Simulation summary

1. anatase TiO2 (I41/amd), Ge_Ti center, net spin 1 μB at charge +1 and 0 μB at charge 0: HSE06 configuration-coordinate difference ΔQ between the q = +1 and q = 0 equilibrium geometries 2.39 amu^½ Å, maximum displacement of any atom between the q = +1 and q = 0 geometries 0.20 Å
2. HfO2 (Pca21), Sr on Hf's site, net spin 1 μB at charge -1 and 0 μB at charge -2: HISS (remark: one charge is never the lowest (negative U)) configuration-coordinate difference ΔQ between the q = -1 and q = -2 equilibrium geometries 3.40 amu^½ Å, maximum displacement of any atom between the q = -1 and q = -2 geometries 0.25 Å
3. β-Si3N4, nearest-neighbor O_i–O_i pair, net spin 1 μB at charge -1 and 0 μB at charge -2: HISS configuration-coordinate difference ΔQ between the q = -1 and q = -2 equilibrium geometries 3.05 amu^½ Å, maximum displacement of any atom between the q = -1 and q = -2 geometries 0.45 Å
4. diamond cubic Si (Fd-3m), As on Si's site next to interstitial Si, net spin 1 μB at charge 0 and 0 μB at charge -1: HSE06 (remark: it has rearranged away from the named sites) configuration-coordinate difference ΔQ between the q = 0 and q = -1 equilibrium geometries 5.63 amu^½ Å, maximum displacement of any atom between the q = 0 and q = -1 geometries 0.61 Å
5. quartz (SiO2) (P3221), nearest-neighbor Li_i–N_O pair, net spin 1 μB at charge -1 and 0 μB at charge -2, in a metastable form at charge -2: r2SCAN (remark: one charge is never the lowest (negative U); the pair isn't bound at some charges) configuration-coordinate difference ΔQ between the q = -1 and q = -2 equilibrium geometries 5.04 amu^½ Å, maximum displacement of any atom between the q = -1 and q = -2 geometries 0.63 Å
6. wurtzite AlN (P63mc), nearest-neighbor H_i–Ti_Al pair, net spin 0 μB at charge +2 and 1 μB at charge +1, in a metastable form at charge +1: DD-r2SCAN (remark: one charge is never the lowest (negative U); the pair isn't bound at some charges) configuration-coordinate difference ΔQ between the q = +2 and q = +1 equilibrium geometries 1.14 amu^½ Å, maximum displacement of any atom between the q = +2 and q = +1 geometries 0.10 Å